[r2SCAN+rVV10] Si(111) with one F on each top Si atom, etch step (*Si)2SiF2 + Br(g) → (*Si)SiBrF2 + *Si• (Br• breaking the Si-Si back bond; once the site has reacted with 1 F2), cell area 1.15 nm² (remark: an adsorbed atom starts beneath the surface; without the halogen atom's spin-orbit coupling): zero-point correction to the adsorption energy before reaction = 0 eV